compound; symmetry; case; functional; remark; result
Mg2AuAg intermetallic; Fm-3m; (110)-oriented surface, 18.5 Å film; r²SCAN; -; "⟨dNN⟩ 2.813 Å; slab thickness between the outermost nuclei 16.40 Å; smallest interatomic separation 2.732 Å"
vanadium telluride V3Te2; I4/mmm; sulfur atom occupying a tellurium lattice site (S_Te), 1 in 10; vdW-DF-cx; doubtful: it includes the strain energy of another functional's geometry; substitutional energy -1.37 eV
cadmium mercury telluride Cd2HgTe3; C2; neutral cadmium interstitial (Cd_i), 24-atom cell; HLE16; -; computed HOMO-LUMO energy gap ΔEHL 0.172 eV
Ba2AuCu intermetallic; Fm-3m; -; r²SCAN; -; "a-axis lattice constant 7.903 Å; density 7.201 g/cc; ⟨dNN⟩ 3.422 Å; smallest interatomic separation 3.422 Å"
niobium titanium carbide Nb2Ti3C5; C2/m; -; HSE; -; electronic DOS in a window of about ±0.4 eV centered on the Fermi energy 0.221 states/eV per atom
BCa2N; C2/m; -; r²SCAN; -; electronic DOS in a window of about ±0.4 eV centered on the Fermi energy 0.303 states/eV per atom
AsS5ScY5; P1; -; GGA-PBEsol; -; mean atomic volume 20.4 Å^3/atom
SrCuSi3; I4mm; neutral Si vacancy (4-fold site), 25-atom cell, from the pure elements; GGA-PBEsol; -; formation energy 1.09 eV
manganese iron germanide Mn2Fe3Ge3; R-3m; -; r²SCAN; -; magnetic moment 1.51 μ_B/atom
(010)-oriented Ag2HgS3SnTe surface; Cm; 16.3 Å film; r²SCAN; -; CBM depth below vacuum 5.16 eV
thallium indium bromide TlInBr3; R3; aluminum atom occupying a thallium lattice site (Al_Tl) (site 1 of 2), 1 in 6; DD-r2SCANH; -; "computed widest gap in the density of states around EF 2.882 eV; computed HOMO-LUMO energy gap ΔEHL 2.882 eV"
AuF6Sb; Immm; -; GGA-PBEsol; -; mean atomic volume 20.0 Å^3/atom
lanthanum platinum indium silicide La2Pt3InSi4; P-4m2; neutral lanthanum monovacancy (V_La), 30-atom cell; r²SCAN; -; electronic DOS in a window of about ±0.4 eV centered on the Fermi energy 0.332 states/eV per atom
(11-20)-oriented BTeZr2 surface; P63/mmc; 3.6 Å film; r²SCAN; -; work function Φ 4.38 eV
strontium indium oxide Sr3InO; Pm-3m; -; vdW-DF-cx; -; bulk modulus 43 GPa
titanium manganese telluride TiMnTe4; P-3m1; tin atom occupying a titanium lattice site (Sn_Ti), 1 in 4; HSEsol; -; highest spin moment of any atom 4.033 Bohr magnetons
lanthanum platinum aluminum oxide LaPtAlO6; P312; neutral aluminum interstitial (Al_i), 27-atom cell, from the pure elements; GGA-PBEsol; -; formation energy -7.83 eV
iron rhenium germanide Fe18ReGe17; P-62m; -; MS-B86bl; -; "electronic DOS in a window of about ±0.4 eV centered on the Fermi energy 0.679 states/eV per atom; near-EF spin polarization -23.90 %; highest spin moment of any atom 1.741 Bohr magnetons"
niobium titanium selenide Nb2TiSe6; -; arsenic atom occupying a selenium lattice site (As_Se) (next to 1 Nb and 2 Ti) in a sheet, 1 in 18; GGA-PBEsol; -; electronic DOS in a window of about ±0.4 eV centered on the Fermi energy 0.499 states/eV per atom
nickel silicide Ni3Si; Pm-3m; indium atom occupying a nickel lattice site (In_Ni), 1 in 24; HSE; -; electronic DOS in a window of about ±0.4 eV centered on the Fermi energy 0.281 states/eV per atom
AuZn4Ga intermetallic; P4/mmm; (110)-oriented surface, 9.7 Å film; r2SCAN+SOC; doubtful; electronic DOS in a window of about ±0.2 eV centered on the Fermi energy 0.255 states/eV per atom
cesium rubidium chromium fluoride Cs2RbCrF6; Fm-3m; -; HSE; -; highest spin moment of any atom 2.588 Bohr magnetons
NiIn2 intermetallic; Fddd; (010)-oriented surface, 4.7 Å film; r²SCAN; -; "⟨dNN⟩ 2.521 Å; slab thickness between the outermost nuclei 3.770 Å; smallest interatomic separation 2.358 Å"
Co4Al3Ge; Pmmm; neutral Ge-on-Al antisite (next to 6 Al and 8 Co), 32-atom cell; HSE; -; "electronic DOS in a window of about ±0.4 eV centered on the Fermi energy 0.265 states/eV per atom; near-EF spin polarization 3.76 %; total magnetic moment per cell 11.22 Bohr magnetons; highest spin moment of any atom 0.939 Bohr magnetons"
AsS2; C2; two-dimensional structure, 1 layer; optB88-vdW; -; ionization potential (IP) 5.87 eV
ordered Hf0.6Zr0.4S0.2Se1.8; P3m1; neutral zirconium monovacancy (V_Zr) (site 2 of 2), 45-atom cell; DFT-LDA; doubtful; "total magnetic moment per cell 0.022 Bohr magnetons; highest spin moment of any atom 0.002 Bohr magnetons"
Mo3S7SeTi; Pm; neutral sulfur monovacancy (V_S) (site 7 of 7), 24-atom cell, from the pure elements; HSE06+D3(BJ); doubtful: it includes the strain energy of another functional's geometry; formation energy 4.01 eV
IrCoZn6 intermetallic; Pmm2; -; vdW-DF-cx; -; electronic DOS in a window of about ±0.4 eV centered on the Fermi energy 0.431 states/eV per atom
Ca6AuAg; I4/mmm; (100) surface, 10.4 Å film; HSE; -; electronic DOS in a window of about ±0.2 eV centered on the Fermi energy 0.732 states/eV per atom
Ba4P2S; I41/amd; neutral F interstitial, 28-atom cell; AM05; doubtful: differences from other cells or methods may come from unequal k-meshes, smearings or other settings; highest spin moment of any atom 0.126 Bohr magnetons
ZrRuAl intermetallic; P-62m; (10-10)-oriented surface, 21.0 Å film; HSE12s; -; electronic DOS in a window of about ±0.2 eV centered on the Fermi energy 0.552 states/eV per atom
Cd4Hg3Te7; R3m; Mn substituting for Cd (site 3 of 4), 1 in 12; r2SCAN+rVV10; -; "total magnetic moment per cell 5 Bohr magnetons; highest spin moment of any atom 4.547 Bohr magnetons"